Simulation summary

compound; method; remark; thermodynamic threshold (T = 0 K) [eV]
gas-phase ion-pair formation e⁻ + InMe2Ph → InMe2⁺ + Ph⁻ + e⁻; ωB97M-V//ωB97X-D3(BJ); not checked against measurements; 7.92